Computed values

Task: estimate the B2GP-PLYP-D3(BJ)//ωB97X-D3(BJ) result for the gas-phase ion-pair formation e⁻ + Hdmae → NMe2⁺ (rearranged) + CH2CH2OH⁻ + e⁻ (parent molecule: 2-dimethylaminoethanol) (remark: not checked against measurements).
Answer: thermodynamic threshold (T = 0 K) 8.48 eV

Task: estimate the r²SCAN+rVV10 result for the etch step (*O)2SiF2 + HF(g) + NH3(g) → (*O)SiF3 + *OH + NH3(g) (HF breaking the Si-O back bond, with NH3 as the proton's relay; once the site has reacted with 1 HF) on amorphous SiO$_{2}$ with a surface OH concentration of 4.1 × 10¹⁴ cm⁻² (four-coordinate silicon site, initial bond distances 1.57 and 1.57 Å to fluorine, 1.61 and 1.61 Å to oxygen, 1.45 nm² cell) (remark: this method missed its lab check on barriers; a better way to the gas may need less; one patch of a glass that a learned potential made; one site of one small amorphous model; the surface is metastable, as it has a lower form).
Answer: overall energy barrier, desorption included (largest energy rise from any state to any later state) 1.27 eV

Task: estimate the G0W0@ωB97X-D3(BJ)//ωB97X-D3(BJ) result for gaseous SiH(OEt)3 (name: triethoxysilane).
Answer: negative of the energy of occupied level 1 relative to vacuum, counted from the highest, degenerate levels grouped 10.7 eV, negative of the energy of occupied level 2 relative to vacuum, counted from the highest, degenerate levels grouped 10.8 eV, negative of the energy of occupied level 3 relative to vacuum, counted from the highest, degenerate levels grouped 11.1 eV, negative of the energy of occupied level 4 relative to vacuum, counted from the highest, degenerate levels grouped 11.4 eV, negative of the energy of occupied level 5 relative to vacuum, counted from the highest, degenerate levels grouped 12.0 eV and negative of the energy of occupied level 6 relative to vacuum, counted from the highest, degenerate levels grouped 12.9 eV

Q: What does r²SCAN-D4//ωB97X-D3(BJ) give for the gas-phase insertion CoCl2 + SiF2 → Co(SiClF2)Cl (remark: the same calculation in ωB97M-V missed its lab check on activation energies)?
A: The ΔH≠ at T = 298 K, quartet spin surface, step 2 of 2, relative to separated reactants is -106.8 kJ mol⁻¹.

Q: What does LC-ωPBE give for Si dangling bond with two Si and one O back bonds near the Si(001)/HfSiO$_{4}$ interface (0.7 Å into the Si from interface 1, the upper (001) face of Si against HfSiO4, total charge 0, reaction: Si• + H2O → Si-OH + H) (remark: one path at one site in one model; the released atom ends up bonded, not free; more than one step, with one saddle converged; not checked against measurements)?
A: The reverse activation energy is 1.33 eV.

Task: estimate the RPBE on r²SCAN geometries result for Ag$_{i}$ diffusion in NiSi$_{2}$ (Fm$\bar{3}$m) (remark: not checked against measurements).
Answer: migration barrier in all three dimensions 0.89 eV and highest saddle-point energy along the Ag diffusion path relative to bulk Ag 4.81 eV

Task: estimate the B3LYP-D4/C-PCM result for the second intermediate in the aqueous oxidation of the Ge-Si bond of Ge(SiH3)3-SiH3 (a cluster model of SiGe) by H2O2 with NH3 (3 further explicit waters, etchant at 1 mol/L, its parts already together, multistep oxidation; at this point: with the bond broken and nothing in its place).
Answer: Ge–Si distance to the leaving group 4.438 Å

Task: estimate the RPBE ΔSCF on r²SCAN+rVV10 geometries result for a C atom (in C2H6N; bonded to 3 H and N; one of 2 alike) of the adsorbed product of the step Hf(NMe2)4 → Hf(NMe2)3* + NMe2* on W(110)-(2×1)-O (θ = 1/2, 3-fold hollow sites) (adsorbate coverage of 0.88 per nm²) (remark: its lab check passed, but had no case like this; the product may have lower forms).
Answer: BE(C 1s) relative to the Fermi edge with single-line experimental calibration 285.26 eV

Q: What does r²SCAN+rVV10 give for a freestanding (0001)-oriented film of wurtzite ZnO (P63mc, 7 cation layers thick) (2×2 cell, with 2 × (OH⁻ added on the positive face and H⁺ added on the negative face), doped with 1 In for Zn and 1 N for O per 36 Å² cell, dopants in the middle layers) (remark: not checked against measurements)?
A: The dopant-induced mean bond-vector change of cation layer 7 (layers counted from the polarization's positive face) is 0.01 Å.

Task: estimate the HSE06 ΔSCF result for a Si atom (bonded to 1 H at 1.47 Å and 3 Si at 2.32 to 2.33 Å; bonded to the added H; 2.1 Å into the Si from the interface) at a Si vacancy with added 4 H (charge 0; 3.4 Å into the Si from the interface) in a stack of SiO$_{2}$/Si(001) (model 3) (remark: atoms' shifts narrowly missed their lab check; one small model of the interface; the frozen core made Si's shifts 12% too large in test molecules).
Answer: ΔBE (Si 2p, same atom, with defect minus without) -0.05 eV

Q: What does HSE06 on r²SCAN geometries give for an O atom (bonded to 2 In and 1 Zn; 3.62 Å from the defect) at interstitial H (charge +1; as a hydroxyl; nearest metals Ga at 2.3 Å, Zn at 2.3 Å, Zn at 2.7 Å, Ga at 2.8 Å and In at 3.0 Å) in a-InGaZnO$_{4}$ (low density, 5.53 g/cc) (remark: such values missed their lab check; a learned potential made the glass)?
A: The ¹⁷O C_Q is 6.10 MHz.

Task: estimate the r²SCAN+rVV10 result for the ligand transfer F* + AlCl(CH3)2 → CH3* + AlFCl(CH3), which hands CH3 to a top Ga atom (originally bonded to 3 F and 2 O; already with 2 CH3 in place of as many F; already 2.8 Å from its original site) on fluorinated β-Ga2O3(010), with 11.6 F per nm² (1.37 nm² cell) (remark: not checked against measurements; other bonds change too; the surface is metastable, as it has a lower form).
Answer: reaction energy at infinite separation of both reactants and products -0.34 eV